Computed values

* pristine (1̄11) facet of m-HfO₂, surface O atom (bonded to 3 Hf, and to Cl of the adsorbate; 0.5 Å below the adsorbate-free surface's top heavy atom) beside intact adsorbed ClF3, surface concentration Γ = 0.76 nm⁻²: HSE06 ΔSCF on r2SCAN+rVV10 geometries (remark: its lab check passed, but had no case like this; at best metastable, as a reacted form is lower) O 1s core-level binding energy (CLBE, from the surface's pre-adsorption vacuum level, aligned to one measured peak) 536.27 eV, oxygen 1s core-electron binding energy shift (ΔCEBE) from the same level in the substrate 0.79 eV